Formula; Symmetry; Case; Method; Remark; Result; lab value
Ni2ZrCN4; Pmm2; -; r2SCAN+rVV10; -; E_form -0.41 eV atom⁻¹; -
CaBiFeO4; Pca21; -; r2SCAN+U; -; "density 6.62 g/cm³; decomposition energy (negative if stable) 52 meV per atom"; -
AIS (AgInS₂); P3m1, no. 156; -; r²SCAN; -; bulk modulus B 71 GPa; AgInS2 (chalcopyrite, I-42d): bulk modulus = 54.1 GPa
VCr3Si8; P4/mmm; -; r²SCAN; -; "maximum local magnetic moment 0.40 μ_B; magnetization 0.06 T; magnitude of the spin polarization at the Fermi level 49 %; E(lowest non-FM order) − E(FM) 6 meV per magnetic atom"; -
Fe3VO7; R3m; -; r2SCAN+U; -; "maximum local magnetic moment 3.85 μ_B; magnetization 0.00 T; E(lowest non-FM order) − E(FM) -153.5 meV per magnetic atom"; -
Fe₁₁O₁₆ (iron oxide); Cm, no. 8; -; r2SCAN+U; -; theoretical electronic band gap 0.33 eV; -
YMgCl4; P-3m1; -; HSE06; -; theoretical direct band gap 1.79 eV; -
AgMn₂AlTe₄ (silver manganese aluminum telluride); I-42m, no. 121; -; r2SCAN+rVV10; -; E_form -0.47 eV atom⁻¹; -
MgTi₂O₄ (magnesium titanium oxide); R3m, no. 160; -; r²SCAN; -; theoretical electronic band gap 0.00 eV; -
Ta₂N₃ (tantalum nitride); P-4m2, no. 115; -; r²SCAN; -; E_form -1.25 eV atom⁻¹; -
BiNiO₂F; P4mm, no. 99; -; r2SCAN+rVV10; -; bulk modulus B 96 GPa; -
In₂Ge (indium germanide); P2₁/m, no. 11; -; r²SCAN; -; theoretical electronic band gap 0.00 eV; -
Ag₃AlGe₂ (silver aluminum germanide); Imma, no. 74; -; r²SCAN; -; E_form 0.01 eV atom⁻¹; -
Mo2SeS3; P3m1; -; r2SCAN+rVV10; the crystal is unstable; negative of the reaction energy for O₂ uptake 4.29 eV per molecule; -
Co₂AlS₄ (cobalt aluminum sulfide); Fd-3m, no. 227; -; PBEsol; -; "density 4.25 g/cm³; decomposition energy (negative if stable) 111 meV per atom; density of states at the Fermi level 0.43 per eV per atom"; -
Fe₄Al₃Ge (iron aluminum germanide); I4/mmm, no. 139; double counting: fixed, bands: pbesol, kelvin: 600; PBEsol+DMFT at 600 K with a fixed double counting, paramagnetic; -; "DMFT-calculated electronic gap of the paramagnet 0.0 eV; effective mass enhancement from dynamical mean-field theory 1.97; DMFT Sommerfeld coefficient Cel/T per formula unit 43.5 mJ/(mol K²); largest screened local moment along one axis from paramagnetic DMFT 0.75 μ_B; largest equal-time local moment ⟨m_z²⟩^(1/2) from dynamical mean-field theory (DMFT) 1.84 μ_B"; -
MgSb₄Te₄; P-3m1, no. 164; -; r2SCAN+rVV10; -; "density 6.06 g/cm³; decomposition energy (negative if stable) 21 meV per atom; cohesive energy 2.84 eV atom⁻¹; density of states at the Fermi level 0.03 per eV per atom"; -
BaPoO₃; R3c, no. 161; -; r²SCAN; -; E_form -1.97 eV atom⁻¹; -
Mo₄Co₄Si₇ (molybdenum cobalt silicide); I4/mmm, no. 139; -; r²SCAN; -; "density 7.38 g/cm³; decomposition energy (negative if stable) 23 meV per atom; cohesive energy 5.37 eV atom⁻¹; density of states at the Fermi level 0.47 per eV per atom"; -
SrMg₂N₂ (strontium magnesium nitride); P-3m1, no. 164; no spin; r²SCAN; -; volume per atom 14.3 A^3/atom; -
Bi₂SiTe₅; P-1, no. 2; -; r2SCAN+rVV10; -; "density 6.61 g/cm³; decomposition energy (negative if stable) 18 meV per atom; cohesive energy 3.01 eV atom⁻¹"; -
SbAsSe₄; P1, no. 1; -; r2SCAN+rVV10; -; "density 5.17 g/cm³; decomposition energy (negative if stable) 21 meV per atom; cohesive energy 2.93 eV atom⁻¹"; -
FeAlSb; P3m1; -; r2SCAN+rVV10; -; E_form -0.08 eV atom⁻¹; -
NiSc2Se5; P1; -; r2SCAN+rVV10; -; net spin moment 0.00 μB per atom; -